Calculated properties

formula; symmetry; system; method; result
WPt2Cu; Pmmm, #47; -; PBEsol; "isotropic Poisson ratio (VRH) 0.314; vL (polycrystal) 4.842 km/s; transverse elastic wave velocity in the polycrystal 2.524 km/s; θD^el 346.9 K"
Fe2CrCSn; P4/mmm, #123; +3% uniaxial strain along [001], other dimensions held; HSE06; net magnetization 1.96 μB per atom